Simulation summary

Within PET-OMAD, anharmonic (SCPH) (on a structure that the potential relaxed and DFT didn't), KIF6 [No. 148] (temperature: 300) is found to have a static frequency of the softest supercell mode at 300 K from SCPH with an MLIP of -5 cm-1, a static ω of the softest cell-doubling phonon (T = 300 K, SCPH, ML potential) of 7 cm-1, a lattice anharmonicity σ from SCPH calculations at 300 K with a machine-learned force field of 0.45 and a vibrational free energy at 300 K from SCPH with a machine-learned potential of -24.4 meV atom⁻¹.
CsAlSiO4 [No. 216] (temperature: 300) was studied in PET-MAD, anharmonic (SCPH), on a structure that the potential relaxed and DFT didn't, where its static frequency of the softest supercell mode at 300 K from SCPH with an MLIP equals 60 cm-1, its static ω of the softest cell-doubling phonon (T = 300 K, SCPH, ML potential) equals 60 cm-1, its lattice anharmonicity σ from SCPH calculations at 300 K with a machine-learned force field equals 0.19, its vibrational free energy at 300 K from SCPH with a machine-learned potential equals 51.6 meV atom⁻¹ and its lowest temperature of dynamical stability from SCPH with an MLIP equals 0.0 K.
Ag2CaHgF6 [No. 148] (temperature: 300) was studied in PET-OMAD, anharmonic (SCPH) (on a structure that the potential relaxed and DFT didn't), where its static frequency of the softest supercell mode at 300 K from SCPH with an MLIP equals -3 cm-1, its static ω of the softest cell-doubling phonon (T = 300 K, SCPH, ML potential) equals 14 cm-1, its static frequency of the lowest Γ-point optical phonon, if polar, at 300 K from SCPH with a machine-learned potential equals 6 cm-1, its lattice anharmonicity σ from SCPH calculations at 300 K with a machine-learned force field equals 0.49 and its vibrational free energy at 300 K from SCPH with a machine-learned potential equals -36.9 meV atom⁻¹.
KSn3SbTe5 [No. 8] (temperature: 300) was studied in PET-OMAD, anharmonic (SCPH) (on a structure that the potential relaxed and DFT didn't), where its static frequency of the softest supercell mode at 300 K from SCPH with an MLIP equals 16 cm-1, its static ω of the softest cell-doubling phonon (T = 300 K, SCPH, ML potential) equals 19 cm-1, its static frequency of the lowest Γ-point optical phonon, if polar, at 300 K from SCPH with a machine-learned potential equals 26 cm-1, its lattice anharmonicity σ from SCPH calculations at 300 K with a machine-learned force field equals 0.37, its vibrational free energy at 300 K from SCPH with a machine-learned potential equals -78.4 meV atom⁻¹ and its lowest temperature of dynamical stability from SCPH with an MLIP equals 0.0 K.